Calculated properties

Crystal; Space group; System; Functional; Work function Φ [eV]
hexagonal BaAgZn; P-6m2, no. 187; (10-10) facet, outermost layer Ba, subsurface Ag; r2SCAN; 2.3
Ti2FeRhSb2; R3m; (10-11) surface, ending in Sb over Ti and Fe; r2SCAN; 4.4
orthorhombic Y2Ir5B4; Fmmm, no. 69; (111) facet, outermost layer Y, subsurface B; r2SCAN; 3.4
Cr3Rh; Pm-3n; (100) surface, ending in half a plane of Cr over Cr2Rh; r2SCAN; 4.2
tetragonal LaNiBN; P4/nmm, no. 129; (100) facet, outermost layer LaNiBN, subsurface LaNiBN; r2SCAN; 2.9
cubic Sr11In7; Fm-3m, no. 225; (100) facet, outermost layer half a plane of Sr, subsurface Sr6In4; r2SCAN; 2.6
tetragonal cadmium tin arsenide (CdSnAs2); P-4m2, no. 115; (101) facet, outermost layer half a plane of As, subsurface CdSn; r2SCAN+rVV10; 5.1
monoclinic Gd5Ru2; C2/c, no. 15; (100) facet, outermost layer Gd, subsurface Ru; r2SCAN; 2.7
tetragonal Nb5Ge3; -; (110) facet, outermost layer 2 Nb, subsurface Ge; r2SCAN; 3.8
cubic ErNi4Au; F-43m, no. 216; (100) facet, outermost layer Au, subsurface 2 Ni; r2SCAN; 4.9
Y3Ag2Au; P4/mmm; (001) surface, ending in Ag over Y; r2SCAN; 4.1
cubic WRu3; Pm-3m, no. 221; (100) facet, outermost layer 2 Ru, subsurface WRu; r2SCAN; 4.5
tetragonal HoNi2Ge2; I4/mmm, no. 139; (001) facet, outermost layer Ge, subsurface 2 Ni; r2SCAN; 4.6
cubic La21Mn8Sn7C12; Fm-3m, no. 225; (111) facet, outermost layer Mn, subsurface 3 C; r2SCAN; 2.9
monoclinic Sr2ZrTaO6; C2/m, no. 12; (11-1) facet, outermost layer Sr2O2, subsurface O; r2SCAN; 2.6
Er-124 (Ba2ErCu4O8); -; (010) facet, outermost layer Ba, subsurface O; r2SCAN; 2.2
tetragonal Sc4Ni3Zn; P4/mmm, no. 123; (001) facet, outermost layer NiZn, subsurface 2 Sc; r2SCAN; 4.2
monoclinic YMgAu4; C2/m, no. 12; (11-2) facet, outermost layer YMgAu4, subsurface YMgAu4; r2SCAN; 3.9
monoclinic Ca3Zn4In2; C2/m, no. 12; (20-1) facet, outermost layer Ca, subsurface Zn; r2SCAN; 2.5
cubic Nb6Co16Si7; Fm-3m, no. 225; (100) facet, outermost layer Nb, subsurface 4 Co; r2SCAN; 4.4
triclinic Eu8In3; P-1, no. 2; (1-10) facet, outermost layer Eu, subsurface Eu3In2; r2SCAN; 2.9
NbWMo2B4; Amm2; (102) surface, ending in W over 2 B; r2SCAN; 4.7
perovskite MgNi3C; -; (110) facet, outermost layer 2 Ni, subsurface MgNiC; r2SCAN; 4.5
orthorhombic LuCoC2; Amm2, no. 38; (011) facet, outermost layer half a plane of Lu, subsurface C; r2SCAN; 2.7
orthorhombic Ag3SeF2; Immm, no. 71; (001) facet, outermost layer half a plane of AgSe, subsurface AgF; r2SCAN; 5.8
NdAu2Ge2; I4/mmm; (101) surface, ending in half a plane of Nd over Au; r2SCAN; 3.3
rhombohedral CaBiO3; R3, no. 146; (10-17) facet, outermost layer CaO, subsurface O; r2SCAN; 5.3
hexagonal Y10RhAl3; P6_3/mmc, no. 194; (10-10) facet, outermost layer 2 Y, subsurface Y; r2SCAN; 2.7
YMg10Ag2; Fmmm; (011) surface, ending in Mg over Mg and Mg2Ag2; r2SCAN; 3.7
hexagonal CaNi5; P6/mmm, no. 191; (10-11) facet, outermost layer half a plane of Ni, subsurface CaNi2; r2SCAN; 3.7
orthorhombic CeNiGa2; Cmmm, no. 65; (131) facet, outermost layer Ni, subsurface Ga; r2SCAN; 3.5
Nb2PdSe2S4; C2/m; (20-1) surface, ending in S over Se; r2SCAN+rVV10; 5.7